Computed values

monoclinic PbTl2HgBr4 (space group C2/m), -2.25% biaxial strain in the (010) plane, other dimensions held by r²SCAN (remark: without LO-TO splitting) → highest-frequency Γ mode without LO–TO splitting 134 cm⁻¹
orthorhombic GaSc4YN6 (space group Pmmm) by GGA-PBEsol (remark: without LO-TO splitting) → highest-frequency Γ mode without LO–TO splitting 648 cm⁻¹
tetragonal SnIn2AgAu2 (space group P-4m2), -2.25% biaxial strain in the (001) plane, other dimensions held by GGA-PBEsol (remark: without LO-TO splitting) → highest-frequency Γ mode without LO–TO splitting 170 cm⁻¹
tetragonal Mg4Na2Cs2SbAs3 (space group I4mm), -2.4% biaxial strain in the (001) plane by GGA-PBEsol (remark: without LO-TO splitting) → highest-frequency Γ mode without LO–TO splitting 344 cm⁻¹
NiAs-type NbS by vdW-DF3-opt1 (remark: without LO-TO splitting) → highest-frequency Γ mode without LO–TO splitting 390 cm⁻¹
tetragonal MgCl2 (space group P42/mnm) by r²SCAN (remark: without LO-TO splitting) → highest-frequency Γ mode without LO–TO splitting 319 cm⁻¹
VRu2Si (space group Fm-3m), at 7.5 GPa by GGA-PBEsol (remark: not the ground state; without LO-TO splitting) → highest-frequency Γ mode without LO–TO splitting 320 cm⁻¹
trigonal V2TaSiC4 (space group P3m1), +2% biaxial strain in the (10-10) plane, other dimensions held by r²SCAN (remark: without LO-TO splitting) → highest-frequency Γ mode without LO–TO splitting 699 cm⁻¹
IrPtAl2 (space group Cmme) by PET-OMAD-S (machine-learned potential) (remark: without LO-TO splitting) → highest-frequency Γ mode without LO–TO splitting 423 cm⁻¹
tetragonal Nb3TiZr4Ge4 (space group I-42m) by PET-MAD-S 1.6 (machine-learned potential) (remark: without LO-TO splitting) → highest-frequency Γ mode without LO–TO splitting 297 cm⁻¹
triclinic AgYNa2I5Br (space group P1) by PET-OMat-S (machine-learned potential) (remark: without LO-TO splitting) → highest-frequency Γ mode without LO–TO splitting 182 cm⁻¹
rhombohedral BiSr2SbO6 (space group R-3), at 4 GPa by r²SCAN (remark: without LO-TO splitting) → highest-frequency Γ mode without LO–TO splitting 710 cm⁻¹